DFT results

OsPa (space group Pm-3m, #221) by r2SCAN -> formation energy -0.15 eV/atom
In3SeBr7 (space group P3m1, #156) by r²SCAN+rVV10 -> formation energy -0.95 eV/atom